First-principles data

With DFT (PBEsol), we obtain for AgEuHfWO6 in F-43m an enthalpy of formation of -2.40 eV atom⁻¹.

Calculations on hexagonal vanadium disilicide with DFT (PBEsol) yield a cell parameter a of 4.535 Å, a unit-cell parameter c of 6.340 Å, a density ρ of 4.726 g cm⁻³, an avg. NN distance rNN of 2.479 Å and a d_min(V–any atom) of 2.493 Å. Measurements on VSi2 (P6422) find a = 4.56, c = 6.36 Å (C40) and a density of 4.7 g/cm³ (hexagonal).